Task: estimate the rev-vdW-DF2 result for the band of the symmetric Si-O stretch of O bonded to C and Si (mixed with the symmetric Si-O stretch of O bonded to two Si; motion of the slab's own bonds; one mode per cell) at the reacting site after the step O-H* + Si(nPr)(OMe)3 → O-Si(OMe)3* + C3H8 on amorphous SiO2 surface carrying 4.1 × 10¹⁴ OH/cm² (1.5 nm² cell) (remark: one small patch, and a learned potential made the glass; the product may have lower forms).
Answer: mean internuclear distance r of the bonds taking part in the stretch 1.638 Å